Calculated properties

formula; system; theory; cleavage energy [J/m2]
P-aurous bromide; two-dimensional (2D) nanosheet, number of layers: 4; r2SCAN+D3(BJ); 0.29